Simulation summary

According to HSE06, a Si dangling bond (backed by two Si and one Ge, a model of the Pb1 centre) with added H near the interface of SiO₂ on fully strained Si₀.₅Ge₀.₅(001) (a_∥ = a_Si) (1.0 Å from interface 1 on the Si₀.₅Ge₀.₅ side) (remark: one site in one model; shallow levels aren't counted; a lower structure may be missing) has a stable charge state across the Si₀.₅Ge₀.₅ band gap of 0.00 e.